r2SCAN meta-GGA run on Ca/Ge co-doped rocksalt GaN with 8.33% Ca and 8.33% Ge on the cation sites, stress-free, one quasi-random Ga40Ca4Ge4N48 cell (remark: the same calculation in HSE06 missed its lab check) finished: calculated VBM–CBM gap (counting any defect levels) = 1.55 eV